Rb<sub>5</sub>Li<sub>4</sub>CuMg<sub>2</sub>Zn<sub>3</sub>TeS<sub>9</sub> [P1]; r2SCAN+rVV10; theoretical E<sub>gap</sub> 2.5 eV
NaTl5Sr9O12 [P31m]; hybrid DFT (HSE06); theoretical E<sub>gap</sub> 2.5 eV
RaTiO<sub>3</sub> [Pm-3m]; hybrid DFT (HSE06); theoretical E<sub>gap</sub> 3.0 eV
AcNbO<sub>4</sub> [Cc]; hybrid DFT (HSE06); theoretical E<sub>gap</sub> 4.6 eV